Simulation summary

[r²SCAN+rVV10] CdBeTe2 (space group No. 122), calculated at 300 K: a-axis κph within one 100 nm crystallite = 3.2 W/mK, intragrain lattice thermal conductivity along b for a grain size of 100 nm = 3.2 W/mK, c-axis lattice thermal conductivity of a single 100 nm grain = 2.3 W/mK
[r²SCAN+rVV10] NbBr4 (space group No. 12), calculated at 600 K: phonon frequency below which 50% of the heat is carried = 35 cm-1, phonon frequency below which 90% of the heat is carried = 134 cm-1
[r²SCAN + spin-orbit coupling] Pd3P2Se6S2 (space group No. 164), holes (remark: The undoped crystal's own electrons and holes change the coefficient by 10 μV/K or more up to 10¹⁸ per cm³ at 900 K, and the second set's often at heavier doping and lower temperature too. Those values hang on the gap, and on giving electrons and holes the same relaxation time. r2SCAN usually makes a gap too narrow. HSE06 gives these bands a gap of 2.07 eV): maximum power factor per unit relaxation time (PF/τ) for Seebeck magnitudes ≥ 100 μV/K at room temperature = 6.2 ×10¹⁰ W/(m K² s)
[r²SCAN+U] MnTi2F9 (space group No. 12): shortest Ti–F bond length = 1.85 angstrom, shortest Mn–F bond length = 2.08 angstrom
[HSE06 + spin-orbit coupling] ZrGeTeSe3 (space group No. 36): intrinsic Seebeck coefficient along the a axis at 600 K = -388 μV K⁻¹, intrinsic Seebeck coefficient along the a axis at 900 K = -258 μV K⁻¹, undoped b-axis Seebeck coefficient at 600 K = 233 μV K⁻¹, undoped b-axis Seebeck coefficient at 900 K = 206 μV K⁻¹, undoped c-axis Seebeck coefficient at 600 K = 250 μV K⁻¹, undoped c-axis Seebeck coefficient at 900 K = 200 μV K⁻¹
[r²SCAN and r²SCAN+rVV10] C7H3N2O6Rb (space group No. 15): static relative permittivity = 4
[r²SCAN and r²SCAN+rVV10] AlPSe2S2 (space group No. 16): largest ωLO among the polar modes = 591 cm-1
[r²SCAN + spin-orbit coupling] Ba2LaAuO6 (space group Fm-3m), holes: Seebeck coefficient at room temperature and a carrier concentration of 1e+18 cm⁻³ = 714 μV K⁻¹, Seebeck coefficient at room temperature and a carrier concentration of 1e+19 cm⁻³ = 516 μV K⁻¹, Seebeck coefficient at room temperature and a carrier concentration of 1e+20 cm⁻³ = 319 μV K⁻¹, Seebeck coefficient at room temperature and a carrier concentration of 1e+21 cm⁻³ = 136 μV K⁻¹